barium zincate (P3121, no. 152); HSE06 hybrid DFT; HSE06 Fermi surface complexity factor for electrons 1; HSE06 conduction-band effective mass in the light-mass direction 0.37 m0; HSE06 electron effective mass along the heaviest direction 0.41 m0; HSE06 minimum direct CB1–CB2 splitting near the CBM 1.47 eV; assured electron complexity factor (HSE06) 1; assured conduction-band density of states effective mass at the HSE06 level 0.39 m0
Al6Ge5 (R-3c, no. 167); HSE06 hybrid DFT; HSE06 Fermi surface complexity factor for electrons 12.5; HSE06 conduction-band effective mass in the light-mass direction 0.24 m0; HSE06 electron effective mass along the heaviest direction 0.29 m0; HSE06 minimum direct CB1–CB2 splitting near the CBM 0.17 eV; assured electron complexity factor (HSE06) 12.5; assured conduction-band density of states effective mass at the HSE06 level 1.35 m0
silicon monoselenide (Cmc21, no. 36); HSE06 hybrid DFT; HSE06 Fermi surface complexity factor for electrons 2.5; HSE06 conduction-band effective mass in the light-mass direction 0.18 m0; HSE06 electron effective mass along the heaviest direction 5.42 m0; HSE06 minimum direct CB1–CB2 splitting near the CBM 1.14 eV; assured electron complexity factor (HSE06) 2.5; assured conduction-band density of states effective mass at the HSE06 level 0.72 m0
defect chalcopyrite zinc indium telluride; HSE06 hybrid DFT; HSE06 Fermi surface complexity factor for electrons 0.9; HSE06 conduction-band effective mass in the light-mass direction 0.14 m0; HSE06 electron effective mass along the heaviest direction 0.18 m0; HSE06 minimum direct CB1–CB2 splitting near the CBM 0.29 eV; assured electron complexity factor (HSE06) 0.9; assured conduction-band density of states effective mass at the HSE06 level 0.14 m0
ilmenite-type magnesium metastannate; HSE06 hybrid DFT; HSE06 Fermi surface complexity factor for electrons 1; HSE06 conduction-band effective mass in the light-mass direction 0.32 m0; HSE06 electron effective mass along the heaviest direction 0.34 m0; assured electron complexity factor (HSE06) 1; assured conduction-band density of states effective mass at the HSE06 level 0.32 m0; HSE06 minimum same-k energy spacing from the lowest conduction band to the next near the conduction band minimum (up to 5 eV) 3.38 eV
MgSnP2 (I-42d, no. 122); HSE06 hybrid DFT; HSE06 Fermi surface complexity factor for electrons 0.9; HSE06 conduction-band effective mass in the light-mass direction 0.18 m0; HSE06 electron effective mass along the heaviest direction 0.19 m0; HSE06 minimum direct CB1–CB2 splitting near the CBM 0.07 eV; assured electron complexity factor (HSE06) 0.9; assured conduction-band density of states effective mass at the HSE06 level 0.17 m0
Ta2AsO6F (Imma, no. 74); HSE06 hybrid DFT; HSE06 Fermi surface complexity factor for electrons 0.9; HSE06 conduction-band effective mass in the light-mass direction 0.62 m0; HSE06 electron effective mass along the heaviest direction 0.96 m0; HSE06 minimum direct CB1–CB2 splitting near the CBM 0.34 eV; assured electron complexity factor (HSE06) 0.9; assured conduction-band density of states effective mass at the HSE06 level 0.72 m0
SrAs2S4 (P1, no. 1); HSE06 hybrid DFT; HSE06 Fermi surface complexity factor for electrons 3.3; HSE06 conduction-band effective mass in the light-mass direction 0.16 m0; HSE06 electron effective mass along the heaviest direction 1.91 m0; HSE06 minimum direct CB1–CB2 splitting near the CBM 0.50 eV; assured electron complexity factor (HSE06) 3.3; assured conduction-band density of states effective mass at the HSE06 level 0.87 m0
BaAg2SiS4 (I222); HSE06 hybrid DFT; HSE06 Fermi surface complexity factor for electrons 1; HSE06 conduction-band effective mass in the light-mass direction 0.22 m0; HSE06 electron effective mass along the heaviest direction 0.42 m0; HSE06 minimum direct CB1–CB2 splitting near the CBM 1.37 eV; assured electron complexity factor (HSE06) 1; assured conduction-band density of states effective mass at the HSE06 level 0.29 m0
AgZnGaTe3 (Cm, no. 8); HSE06 hybrid DFT; HSE06 Fermi surface complexity factor for electrons 0.9; HSE06 conduction-band effective mass in the light-mass direction 0.09 m0; HSE06 electron effective mass along the heaviest direction 0.14 m0; HSE06 minimum direct CB1–CB2 splitting near the CBM 1.3 eV; assured electron complexity factor (HSE06) 0.9; assured conduction-band density of states effective mass at the HSE06 level 0.11 m0
chalcopyrite CdSiSb2; HSE06 hybrid DFT; HSE06 Fermi surface complexity factor for electrons 0.9; HSE06 conduction-band effective mass in the light-mass direction 0.06 m0; HSE06 electron effective mass along the heaviest direction 0.07 m0; HSE06 minimum direct CB1–CB2 splitting near the CBM 0.04 eV; assured electron complexity factor (HSE06) 0.9; assured conduction-band density of states effective mass at the HSE06 level 0.06 m0
Tl2CdGeTe4 (I-42m, no. 121); HSE06 hybrid DFT; HSE06 Fermi surface complexity factor for electrons 1.8; HSE06 conduction-band effective mass in the light-mass direction 0.48 m0; HSE06 electron effective mass along the heaviest direction 0.61 m0; HSE06 minimum direct CB1–CB2 splitting near the CBM 0.45 eV; assured electron complexity factor (HSE06) 1.7; assured conduction-band density of states effective mass at the HSE06 level 0.76 m0